DFT results

At the r2SCAN meta-GGA level, an O atom (bonded to 3 In; 3.42 Å from the defect) at an O vacancy holding two H (charge +2; as one H on metal and a hydroxyl; the missing O was bonded to 2 In and 1 Zn; nearest metals In at 2.0 Å, Zn at 2.5 Å, Zn at 2.8 Å, Zn at 3.7 Å and Ga at 4.0 Å) in amorphous InGaZnO4 of low density (4.75 g/cm³) (remark: not checked against measurements; a learned potential made the glass; includes a lasting rearrangement of the glass; without the cell's charged background, about 0.2 eV higher per unit of positive charge; with the core hole its sign may differ) shows an initial-state O 1s core-level shift (CLS) from the mean O binding energy in the defect-free film of -0.09 eV and a defect-induced initial-state shift in the O 1s binding energy of the same atom of -0.32 eV.